PBEsol predicts that Mg4Sc [R-3m] has an electron-phonon-coupling-weighted log-average phonon energy of 13.9 meV and a λ⟨ω²⟩ of 106 meV².